formula; symmetry; case; functional; remark; result
excess Sb atom in non-crystalline AlN; -; charge q = +3, E_F − E_VBM = E_g/2, mean of the per-cell minimum-energy sites; PBEsol on r2SCAN geometries; "not checked against measurements; a learned potential made the glass"; "insertion energy relative to bulk Sb 4.09 eV; dissolution energy with respect to a free Sb atom 0.99 eV"
WSi2; I4/mmm; interstitial Sb; optB86b-vdW on r2SCAN geometries; "not checked against measurements; may not be converged with the cell's size; it pushes an atom of Si off its site"; heat of solution of Sb from bulk antimony 8.45 eV
NbAl3 (niobium trialuminide); I4/mmm, #139; substitutional Ag on the Al site (AgAl), lowest-energy inequivalent site, rich limits bounded by the elemental phases or spontaneous vacancy formation, competing compounds not considered; optB86b-vdW on r2SCAN geometries; not checked against measurements; "Ag impurity formation energy in the Nb-rich limit, referenced to bulk Ag 0.37 eV; Ag impurity formation energy in the Al-rich limit, referenced to bulk Ag 0.93 eV"
excess Nb atom in non-crystalline W4N; -; optimized from starting points in the largest free-volume pockets, avg. over sites; RPBE on r2SCAN geometries; "not checked against measurements; a learned potential made the glass"; insertion energy relative to bulk Nb 0.39 eV